First-principles data

1. chlorine incorporated in place of oxygen in an amorphous InGaZnO₄ network quenched at 3 kelvin per picosecond, on O site, pre-defect bond distances to Zn/In/In = 1.99/2.03/2.05 Å: HSE06 (remark: a learned potential made the glass; not checked against measurements; one site in one model; may include the glass's own relaxation) Fermi level, counted upwards from the conduction band minimum, at which the ion takes two electrons and parts into a neutral O vacancy and a distant ion (charge +1) 0.25 eV
2. a-InGaZnO (In:Ga:Zn = 1:3:6) with one O atom replaced by F, original O-site coordination: 1 Ga + 3 Zn at 1.83, 1.94, 1.94 and 2.40 Å, respectively: DD-PBE0 (remark: a learned potential made the glass; not checked against measurements; one site in one model) Fermi level, counted upwards from the conduction band minimum, at which the ion takes two electrons and parts into a neutral O vacancy and a distant ion (charge +1) -0.06 eV